Within r²SCAN+rVV10 with HSE06 band edges, a copper scandium oxide (112̄0)/Ga₂AsP(100) [zincblende (110)] stack is found to have an E_v(film) - E_v(substrate) of -1.17 eV and an E_c(film) - E_c(substrate) of 0.72 eV.

a cesium lead fluoride (100)/lanthanum oxysulfide (0001) stack was studied in r²SCAN+rVV10 with HSE06 band edges, where its E_v(film) - E_v(substrate) equals 0.65 eV.